Simulation summary

According to r2SCAN-D4/SMD//B3LYP-D4, neutral Si–N hydrolysis of Si(OH)₃-NHSi(NH₂)₃ (Si3N4 cluster model) in water (associative reaction in pure water with 3 more waters included explicitly) (remark: this method missed its lab check; the change with temperature is unreliable; ωB97M-V's Si-N barriers are far below those from measured etch rates) has a log10 of the reaction rate per bond in 1/s from the Eyring equation for pure water at 80 °C of 2.3 and a log10 of the reaction rate per bond in 1/s from the Eyring equation for pure water at 160 °C of 2.6.

According to PBE0-D3(BJ)/SMD//B3LYP-D4, the aqueous cleavage of the In-O bond of In(OH)2(H2O)-OSn(OH)3 (a cluster model of an oxide of In, Ga, Zn or Sn, such as IGZO or ITO) by HF (3 further explicit waters, etchant at 1 mol/L, a path on which the metal first binds the new group) (remark: this method missed its lab check; the metal has fewer neighbors than in many solids, so may react far more easily than its film; the metal may hold too few waters; ωB97M-V's barriers on metals are below measured ones; forms with a further bridge, which can be much lower, were left out) has a log10 k (Eyring, per bond, k in s⁻¹, 25 °C, 1 M etchant) of 5.8.

According to r2SCAN-D4/SMD//B3LYP-D4, In–As bond scission in In(OH)₂(H₂O)-AsH₂, a molecular model of InAs, via acidic hydrolysis with H₃O⁺ in water (hydrolysis in 1 M etchant with 3 extra explicit solvent waters) (remark: this method missed its lab check; the metal has fewer neighbors than in many solids, so may react far more easily than its film; the metal may hold too few waters; ωB97M-V's barriers on metals are below measured ones) has a log10 k (Eyring, per bond, k in s⁻¹, 25 °C, 1 M etchant) of -2.5.

According to ωB97M-V/C-PCM//B3LYP-D4, the aqueous cleavage of the Si-N bond of SiF2-NH in the ring SiF2NH(SiH2NH) (a cluster model of silicon nitride) by water (helped by H3PO4) (3 further explicit waters, etchant at 1 mol/L, associative path) (remark: this method missed its lab check; the change with temperature is unreliable; another path, with a much lower barrier, may be taken instead; ωB97M-V's Si-N barriers are far below those from measured etch rates) has a log10 k (Eyring, per bond, k in s⁻¹, 80 °C, 1 M etchant) of 3.6 and a log10 k (Eyring, per bond, k in s⁻¹, 160 °C, 1 M etchant) of 3.1.

At the PBE0-D3(BJ)/SMD//B3LYP-D4 level, Si–N bond scission in SiF₃-N(CH₃)₂, a molecular model of SiCN, via acidic hydrolysis with H₃O⁺ in water (3 additional explicit H₂O, etchant at 1 mol L⁻¹, associative reaction path) (remark: this method missed its lab check; the change with temperature is unreliable; ωB97M-V's Si-N barriers are far below those from measured etch rates) shows a log10 k (Eyring, per bond, k in s⁻¹, 80 °C, 1 M etchant) of 4.1 and a log10 k (Eyring, per bond, k in s⁻¹, 160 °C, 1 M etchant) of 4.1.

At the LC-ωPBE-D3(BJ)/SMD//B3LYP-D4 level, Si–N bond cleavage by aqueous NH₂O⁻ in the silicon nitride cluster model Si(NH₂)₃-N(SiH₃)₂ (3 additional explicit H₂O, etchant at 1 mol L⁻¹, associative reaction path) (remark: this method missed its lab check; the change with temperature is unreliable; ωB97M-V's Si-N barriers are far below those from measured etch rates) shows a log10 k (Eyring, per bond, k in s⁻¹, 80 °C, 1 M etchant) of 1.2.

According to PBE0-D3(BJ)/SMD//B3LYP-D4, the aqueous cleavage of the Si-O bond of SiF3-OSO2OH (a cluster model of SiO2 in sulfuric acid) by water (helped by H3PO4) (3 additional explicit H₂O, etchant at 1 mol L⁻¹, associative reaction path) (remark: this method missed its lab check; the change with temperature is unreliable; a lower path may exist) has a log10 k (Eyring, per bond, k in s⁻¹, 80 °C, 1 M etchant) of 8.2.

According to r2SCAN-D4/SMD//B3LYP-D4, the aqueous cleavage of the Si-N bond of SiF3-NH2 (a cluster model of silicon nitride) by F⁻ (3 further explicit waters, etchant at 1 mol/L, associative path) (remark: this method missed its lab check; the change with temperature is unreliable; ωB97M-V's Si-N barriers are far below those from measured etch rates) has a log10 k (Eyring, per bond, k in s⁻¹, 80 °C, 1 M etchant) of 7.1.

According to ωB97M-V/C-PCM//B3LYP-D4, the aqueous cleavage of the Ge-H bond of GeH3-H by HF2⁻ with NH4⁺ (3 further explicit waters, etchant at 1 mol/L, its parts already together, direct path with no adduct) (remark: this method missed its lab check; the change with temperature is unreliable; ωB97M-V's barriers for Ge and SiGe are far above those from measured etch rates) has a base-10 logarithm of the per-bond Eyring rate in s⁻¹ at 80 °C and a pre-associated etchant concentration of 1 mol L⁻¹ of -7.5.

At the LC-ωPBE-D3(BJ)/SMD//B3LYP-D4 level, Si-N bond breaking in silicon nitride (modeled by the cluster Si(NHSiH₃)₂(OH)-NHSiH₃) by an aqueous F⁻/NH₄⁺ etchant (associative route in 1 M pre-associated etchant with 3 extra explicit solvent waters) (remark: this method missed its lab check; the change with temperature is unreliable; ωB97M-V's Si-N barriers are far below those from measured etch rates) shows a base-10 logarithm of the per-bond Eyring rate in s⁻¹ at 80 °C and a pre-associated etchant concentration of 1 mol L⁻¹ of 3.8.

According to ωB97M-V/C-PCM//B3LYP-D4, aqueous-phase scission of the germanium–oxygen bond in Ge(OGeH₃)₂(OH)-OGeH₃ (a molecular model for GeO₂) by the OH⁻ ion (3 additional explicit H₂O, etchant at 1 mol L⁻¹, associative reaction path) (remark: this method missed its lab check; the change with temperature is unreliable) has a log10 k (Eyring, per bond, k in s⁻¹, 80 °C, 1 M etchant) of 7.6.

According to r2SCAN-D4/SMD//B3LYP-D4, the aqueous cleavage of the Si-O bond of Si-OH at a bridgehead of the cage Si(OSiH2O)3SiH (a cluster model of SiO2) by H3PO4 (3 additional explicit H₂O, etchant at 1 mol L⁻¹, associative reaction path) (remark: this method missed its lab check; the change with temperature is unreliable) has a log10 k (Eyring, per bond, k in s⁻¹, 80 °C, 1 M etchant) of 1.8 and a log10 k (Eyring, per bond, k in s⁻¹, 160 °C, 1 M etchant) of 1.7.

According to PBE0-D3(BJ)/SMD//B3LYP-D4, Si–Sb bond cleavage in SiF₃–SbH₂ (cluster model of Sb-doped Si) by aqueous HF₂⁻ (3 additional explicit H₂O, etchant at 1 mol L⁻¹, associative reaction path) (remark: this method missed its lab check; the change with temperature is unreliable) has a log10 k (Eyring, per bond, k in s⁻¹, 80 °C, 1 M etchant) of 6.4.

At the LC-ωPBE-D3(BJ)/SMD//B3LYP-D4 level, Si–N bond cleavage by aqueous H₂PO₄⁻ in the silicon nitride cluster model Si(NH₂)(OH)₂-N(SiH₃)₂ (3 additional explicit H₂O, etchant at 1 mol L⁻¹, associative reaction path) (remark: this method missed its lab check; the change with temperature is unreliable; probably overstates the barrier, as another protonated group would leave first; ωB97M-V's Si-N barriers are far below those from measured etch rates) shows a log10 k (Eyring, per bond, k in s⁻¹, 80 °C, 1 M etchant) of 6.6 and a log10 k (Eyring, per bond, k in s⁻¹, 160 °C, 1 M etchant) of 6.9.

At the ωB97M-V/C-PCM//B3LYP-D4 level, aqueous Ti–N bond cleavage by H₂O₂ (O–O bond intact) in the Ti(OH)₃-NHTi(OH)₃ cluster model of an oxidized titanium nitride surface (pathway with the entering group first bound to the metal, at 1 M etchant with 3 more explicit waters) (remark: this method missed its lab check; the change with temperature is unreliable; the metal has fewer neighbors than in many solids, so may react far more easily than its film; the metal may hold too few waters; ωB97M-V's barriers on metals are below measured ones; forms with a further bridge, which can be much lower, were left out) shows a log10 k (Eyring, per bond, k in s⁻¹, 80 °C, 1 M etchant) of 9.5.

At the r2SCAN-D4/SMD//B3LYP-D4 level, the HF-induced splitting of the Si–N bond in a water-solvated silicon nitride cluster (Si(OH)₃-NHSiH₃) (4 additional explicit H₂O, etchant at 1 mol L⁻¹, associative reaction path) (remark: this method missed its lab check; the change with temperature is unreliable; ωB97M-V's Si-N barriers are far below those from measured etch rates) shows a log10 k (Eyring, per bond, k in s⁻¹, 80 °C, 1 M etchant) of 4.7.

According to LC-ωPBE-D3(BJ)/SMD//B3LYP-D4, the aqueous cleavage of the Ge-O bond of Ge(OH)F2-OSiH3 (a cluster model of SiGe's oxide) by F⁻ (3 further explicit waters, etchant at 1 mol/L, associative path) (remark: this method missed its lab check; the change with temperature is unreliable) has a log10 k (Eyring, per bond, k in s⁻¹, 80 °C, 1 M etchant) of 7.1.

According to r2SCAN-D4/SMD//B3LYP-D4, W-N scission by H₃PO₄ at an oxidized W nitride surface (aqueous, cluster model WO₂(OH)-NHWO₂OH) (pathway with the entering group first bound to the metal, at 1 M etchant with 3 more explicit waters) (remark: this method missed its lab check; the change with temperature is unreliable; the vibrations don't confirm a saddle; the metal has fewer neighbors than in many solids, so may react far more easily than its film; the metal may hold too few waters; ωB97M-V's barriers on metals are below measured ones; forms with a further bridge, which can be much lower, were left out) has a log10 k (Eyring, per bond, k in s⁻¹, 80 °C, 1 M etchant) of 8.9 and a log10 k (Eyring, per bond, k in s⁻¹, 160 °C, 1 M etchant) of 9.8.

At the PBE0-D3(BJ)/SMD//B3LYP-D4 level, the aqueous cleavage of the Si-C bond of SiF3-C≡CH (a cluster model of a low-k film, as made or after a plasma) by water (associative reaction in pure water with 3 more waters included explicitly) (remark: this method missed its lab check; the change with temperature is unreliable) shows a log10 of the reaction rate per bond in 1/s from the Eyring equation for pure water at 80 °C of 1.2 and a log10 of the reaction rate per bond in 1/s from the Eyring equation for pure water at 160 °C of 2.0.

At the r2SCAN-D4/SMD//B3LYP-D4 level, HF-induced Ge-Ge bond breaking in Ge(GeH₃)(OH)F-GeH₃ (a germanium cluster model) in water (3 additional explicit H₂O, etchant at 1 mol L⁻¹, associative reaction path) (remark: this method missed its lab check; the change with temperature is unreliable; ωB97M-V's barriers for Ge and SiGe are far above those from measured etch rates) shows a log10 k (Eyring, per bond, k in s⁻¹, 80 °C, 1 M etchant) of -8.1.

According to LC-ωPBE-D3(BJ)/SMD//B3LYP-D4, the aqueous oxidation of the Si-H bond of Si(CH3)3-H (a cluster model of hydrogen-rich SiC or SiCO) by peracetic acid (etchant conc. 1 M, single-step oxidation, 3 added explicit H₂O) (remark: this method missed its lab check; the change with temperature is unreliable; B3LYP-D4 and ωB97M-V disagree, so the saddle may be misplaced) has a log10 k (Eyring, per bond, k in s⁻¹, 80 °C, 1 M etchant) of -10.1.

At the ωB97M-V/C-PCM//B3LYP-D4 level, the H₃PO₄-induced splitting of the Si–N bond in a water-solvated silicon nitride cluster (Si(OH)₃-NHSiH₃) (6 additional explicit H₂O, etchant at 1 mol L⁻¹, associative reaction path) (remark: this method missed its lab check; the change with temperature is unreliable; ωB97M-V's Si-N barriers are far below those from measured etch rates) shows a log10 k (Eyring, per bond, k in s⁻¹, 80 °C, 1 M etchant) of 5.0 and a log10 k (Eyring, per bond, k in s⁻¹, 160 °C, 1 M etchant) of 4.4.

According to r2SCAN-D4/SMD//B3LYP-D4, the H₃PO₄-induced splitting of the Si–N bond in a water-solvated silicon nitride cluster (Si(NH₂)₂(OH)-NHSiH₃) (6 additional explicit H₂O, etchant at 1 mol L⁻¹, associative reaction path) (remark: this method missed its lab check; the change with temperature is unreliable; probably overstates the barrier, as another protonated group would leave first; another path, with a much lower barrier, may be taken instead; ωB97M-V's Si-N barriers are far below those from measured etch rates) has a log10 k (Eyring, per bond, k in s⁻¹, 80 °C, 1 M etchant) of 6.2 and a log10 k (Eyring, per bond, k in s⁻¹, 160 °C, 1 M etchant) of 7.6.

At the PBE0-D3(BJ)/SMD//B3LYP-D4 level, the aqueous cleavage of the Al-N bond of Al(OH)2(H2O)-NHAl(OH)2(H2O) (a cluster model of AlN) by NH2OH (by its O) (pathway with the entering group first bound to the metal, at 1 M etchant with 3 more explicit waters) (remark: this method missed its lab check; the change with temperature is unreliable; the metal has fewer neighbors than in many solids, so may react far more easily than its film; the metal may hold too few waters; ωB97M-V's barriers on metals are below measured ones; forms with a further bridge, which can be much lower, were left out) shows a log10 k (Eyring, per bond, k in s⁻¹, 80 °C, 1 M etchant) of 2.9.

According to ωB97M-V/C-PCM//B3LYP-D4, aqueous-phase scission of the zinc–sulfur bond in Zn(OH)(H₂O)₂-SH (a molecular model for ZnS) by HF (pathway with the entering group first bound to the metal, at 1 M etchant with 3 more explicit waters) (remark: this method missed its lab check; the change with temperature is unreliable; the metal has fewer neighbors than in many solids, so may react far more easily than its film; the metal may hold too few waters; ωB97M-V's barriers on metals are below measured ones) has a log10 k (Eyring, per bond, k in s⁻¹, 80 °C, 1 M etchant) of 3.0.

At the r2SCAN-D4/SMD//B3LYP-D4 level, Ta-N scission by H₃PO₄ at an oxidized Ta nitride surface (aqueous, cluster model TaO(OH)₂-NHTaO(OH)₂) (pathway with the entering group first bound to the metal, at 1 M etchant with 3 more explicit waters) (remark: this method missed its lab check; the change with temperature is unreliable; another path, with a much lower barrier, may be taken instead; rough, as its top isn't a saddle; the metal has fewer neighbors than in many solids, so may react far more easily than its film; the metal may hold too few waters; ωB97M-V's barriers on metals are below measured ones; forms with a further bridge, which can be much lower, were left out) shows a log10 k (Eyring, per bond, k in s⁻¹, 80 °C, 1 M etchant) of 7.1 and a log10 k (Eyring, per bond, k in s⁻¹, 160 °C, 1 M etchant) of 8.4.

At the ωB97M-V/C-PCM//B3LYP-D4 level, the aqueous cleavage of the Ga-O bond of Ga(OH)2(H2O)-OGa(OH)2(H2O) (a cluster model of Ga2O3) by two HF (3 further explicit waters, etchant at 1 mol/L, its parts already together, a path on which the metal first binds the new group) (remark: this method missed its lab check; the change with temperature is unreliable; the metal has fewer neighbors than in many solids, so may react far more easily than its film; the metal may hold too few waters; ωB97M-V's barriers on metals are below measured ones; forms with a further bridge, which can be much lower, were left out) shows a base-10 logarithm of the per-bond Eyring rate in s⁻¹ at 80 °C and a pre-associated etchant concentration of 1 mol L⁻¹ of 6.2.

According to PBE0-D3(BJ)/SMD//B3LYP-D4, the Si-O bond-breaking step in wet etching of Ga silicate by aqueous HF (cluster model Si(OH)₃-OGa(OH)₂(H₂O)) (3 additional explicit H₂O, etchant at 1 mol L⁻¹, associative reaction path) (remark: this method missed its lab check; the change with temperature is unreliable; the metal has fewer neighbors than in many solids, so may react far more easily than its film; the metal may hold too few waters; forms with a further bridge, which can be much lower, were left out) has a log10 k (Eyring, per bond, k in s⁻¹, 80 °C, 1 M etchant) of 5.4.

According to PBE0-D3(BJ)/SMD//B3LYP-D4, wet-chemical oxidation of the Ge-Ge bond in the germanium model cluster GeH(GeH₃)(OH)-GeH₃ by aqueous H₂O₂ containing HCl (3 more explicit waters, c(etchant) = 1 mol/L, etchant preassembled, oxidation in multiple steps) (remark: this method missed its lab check; the change with temperature is unreliable; ωB97M-V's barriers for Ge and SiGe are far above those from measured etch rates) has a base-10 logarithm of the per-bond Eyring rate in s⁻¹ at 80 °C and a pre-associated etchant concentration of 1 mol L⁻¹ of -5.3.

At the LC-ωPBE-D3(BJ)/SMD//B3LYP-D4 level, the aqueous-phase peracetic acid oxidation of the Si-Sn bond in a SiH₃-SnH₃ cluster representing SiGeSn (stepwise oxidative pathway, 1 M etchant, 3 added explicit waters) (remark: this method missed its lab check; the change with temperature is unreliable) shows a log10 k (Eyring, per bond, k in s⁻¹, 80 °C, 1 M etchant) of -5.5.

According to LC-ωPBE-D3(BJ)/SMD//B3LYP-D4, the aqueous cleavage of the Si-C bond of Si(OH)3-CH2F (a cluster model of a low-k film, as made or after a plasma) by F⁻ (3 further explicit waters, etchant at 1 mol/L, associative path) (remark: this method missed its lab check; the change with temperature is unreliable) has a log10 k (Eyring, per bond, k in s⁻¹, 80 °C, 1 M etchant) of -10.8.

At the r2SCAN-D4/SMD//B3LYP-D4 level, the Si-H bond of Si(OSiH₃)₃-H, a model cluster for native silicon oxide, oxidized by aqueous Br₂ (etchant conc. 1 M, single-step oxidation, 3 added explicit H₂O) (remark: this method missed its lab check; the change with temperature is unreliable) shows a log10 k (Eyring, per bond, k in s⁻¹, 80 °C, 1 M etchant) of 2.8.